Calculated properties

Calculations on In_4 on hydroxylated m-HfO₂(1̄11) (2.3 terminal and 2.3 bridging OH groups per nm²) (no reaction with the surface) with HSE06+D3(BJ)//r2SCAN+rVV10 (remark: the same calculation in r2SCAN+rVV10 missed its lab check) yield an energy of the non-flat (heaped or upright) geometry referenced to the flat-lying geometry of -0.04 eV.
Calculations on Sb_5 on TiN(111):F, with F in all sites of the next N layer (no reaction with the surface) with r2SCAN+rVV10 (remark: this method missed its lab check; an idealized termination) yield an energy of the non-flat (heaped or upright) geometry referenced to the flat-lying geometry of -0.82 eV.
Calculations on a 5-atom Nb cluster on monolayer 1T-HfS2 (unreacted with the surface) with GGA-PBEsol (remark: the same calculation in r2SCAN+rVV10 missed its lab check) yield an energy of the non-flat (heaped or upright) geometry referenced to the flat-lying geometry of -0.49 eV.
With HSE06+D3(BJ)//r2SCAN+rVV10, we obtain for In_4 on clean β-Si₃N₄(0001) (no reaction with the surface) (remark: the same calculation in r2SCAN+rVV10 missed its lab check; the surface is metastable, as it has a lower form) an energy of the non-flat (heaped or upright) geometry referenced to the flat-lying geometry of 0.87 eV.
Calculations on cluster of 6 Sb atoms on Ir(111) (no reaction with the surface) with GGA-PBEsol (remark: the same calculation in r2SCAN+rVV10 missed its lab check; a larger cell may hold a lower, longer shape) yield an energy of the non-flat (heaped or upright) geometry referenced to the flat-lying geometry of 2.95 eV.
Calculations on the ZrN(100)-supported Mn_3 cluster (bare support) (no reaction with the surface) with RPBE (remark: the same calculation in r2SCAN+rVV10 missed its lab check; the program warned about an electronic state; its magnetic state differs between methods) yield an energy of the non-flat (heaped or upright) geometry referenced to the flat-lying geometry of -0.13 eV.
With HSE06+D3(BJ)//r2SCAN+rVV10, we obtain for a cluster of 2 Re atoms on Si(111) with each top Si atom bonded to one CH₃ (no reaction with the surface) (remark: the same calculation in r2SCAN+rVV10 missed its lab check; rests on an intact structure that is metastable against reacting with the surface) an energy of the non-flat (heaped or upright) geometry referenced to the flat-lying geometry of -0.12 eV.
Calculations on a 2-atom Ni nanocluster on a single-layer 1T-PtSe₂ nanosheet (no reaction with the surface) with r2SCAN+rVV10 (remark: this method missed its lab check; rests on an intact structure that is metastable against reacting with the surface) yield an energy of the non-flat (heaped or upright) geometry referenced to the flat-lying geometry of 0.83 eV.
With RPBE, we obtain for W_5 cluster on the bare TiSi₂(001) surface of the C54 phase (no reaction with the surface) (remark: the same calculation in r2SCAN+rVV10 missed its lab check; rests on an intact structure that is metastable against reacting with the surface; the thin slab distorts; the surface is metastable, as it has a lower form) an energy of the non-flat (heaped or upright) geometry referenced to the flat-lying geometry of -0.55 eV.
Calculations on a 6-atom Sb cluster on monolayer 1T-SnS2 (unreacted with the surface) with HSE06+D3(BJ)//r2SCAN+rVV10 (remark: the same calculation in r2SCAN+rVV10 missed its lab check; the flat form isn't level) yield an energy of the non-flat (heaped or upright) geometry referenced to the flat-lying geometry of -1.91 eV.
Calculations on Ni_5 adsorbed on pristine rutile TiO₂(110) (no reaction with the surface) with r2SCAN+rVV10 (remark: this method missed its lab check; depends on the slab's thickness) yield an energy of the non-flat (heaped or upright) geometry referenced to the flat-lying geometry of -0.28 eV.
Calculations on Mg_6 on α-cristobalite SiO₂(101) with 4.9 F/nm² (no reaction with the surface) with r2SCAN+rVV10 (remark: this method missed its lab check; the flat form isn't level) yield an energy of the non-flat (heaped or upright) geometry referenced to the flat-lying geometry of -0.66 eV.